Simulation summary

formula; space group; case; theory; remark; result
Hf2SnSSe5; Cm; phosphorus-on-selenium substitution (PSe) (site 3 of 3), 1 in 30; PET-OMAD-S+D3(BJ) (machine-learned potential); -; ΔE_sub 1.89 eV
Au2Ga2Sb; P63/mmc; -; PET-OMat-S (machine-learned potential); without LO-TO splitting; maximum zone-center phonon frequency (no LO-TO splitting) 148 1/cm
FrRbSb3; Fmmm; tin-on-antimony substitution (SnSb) (site 1 of 2), 1 in 18; HSE06; -; "calculated width of the largest electronic gap close to EF 0.347 eV; calculated gap between the highest occupied and lowest unoccupied levels 0.163 eV; M_tot per cell 1 Bohr magnetons; largest local magnetic moment (spin contribution) 0.161 Bohr magnetons"
W2TiMoS8; Pmm2; -; HSE06+D3(BJ); -; electronic DOS in a window of about ±0.4 eV centered on the Fermi energy 0.166 states/eV per atom
Ga7P2As5; I-4m2; neutral phosphorus vacancy defect (VP), 28-atom cell; LDA; -; calculated gap between the highest occupied and lowest unoccupied levels 0.000 eV
Mg3Ru3Ga2B; P31m; -; r2SCAN; -; "unit-cell parameter a 6.801 angstrom; lattice parameter c 3.114 angstrom"
4H-stannic sulfide; P6_3mc; manganese-on-tin substitution (MnSn), 1 in 18; r²SCAN+rVV10; -; "unit-cell parameter a 3.648 angstrom; lattice parameter c 11.93 angstrom; average distance from the dopant site to its 6 nearest neighbors 2.404 angstrom; volume change per atom -0.884 %"
MgZnSi2Sb2As2; C2; -; HSE06; -; calculated band gap 1.12 eV